- cubic Fe (space group Fm3̄m, no. 225), (001) facet, 6.8-Å-thick slab: r2SCAN (remark: doubtful) DOS near EF (about ±0.2 eV) 1.880 states/eV per atom
- zincblende MgSe: PBEsol average volume per atom 26.1 A^3/atom
- hexagonal CoCu (space group P6̄m2, no. 187), (112̄0) facet, 3.7-Å-thick slab: r2SCAN theoretical band gap 0.00 eV
- MoO₃-II (space group P2₁/m, no. 11), 2D sheet, 1 layer thick: rev-vdW-DF2 CBM depth below vacuum 7.02 eV [experiment: MoO3 (Pnma): electron affinity = 6.4 eV]